Calculated properties

[r2SCAN] carbon at a Σ3 (110) twist grain boundary in body-centered cubic tungsten, interstitial dopant, areal concentration 4.69×10¹⁸ m⁻²: shortest C-W distance = 2.07 Å, Bader charge of the C solute = -1.65 e, expansion normal to the boundary, relative to the clean one = 0.18 Å